Calculations on an O atom (bonded to 2 In and 1 Zn at 1.90 to 2.19 Å) in amorphous InGaZnO4 (defect-free, quenched sample 2) with r²SCAN with semicore states (remark: such values missed their lab check; a learned potential made the glass) yield a ¹⁷O quadrupolar coupling constant C_Q of 3.83 MHz.